First-principles data

Ta4Al23 [P63/mmc, hexagonal], lattice fixed to that of V4Al23
functional: DFT-PBEsol
lowest zone-center optical phonon frequency (negative if imaginary): 61.36 1/cm

C9H10P2 [P21, monoclinic]
functional: PET-OMat-S+D3(BJ) (machine-learned potential)
remark: doubtful: it relaxed to a cell whose proportions differ from the given one's by over 8%
lowest zone-center optical phonon frequency (negative if imaginary): 19.96 1/cm

C6H6N2O4Se [Cc, monoclinic]
functional: SevenNet-0+D3(BJ) (machine-learned potential)
lowest zone-center optical phonon frequency (negative if imaginary): 29.14 1/cm

BeZn3SeTe3 [Amm2, orthorhombic]
functional: DFT-PBEsol
lowest zone-center optical phonon frequency (negative if imaginary): 44.76 1/cm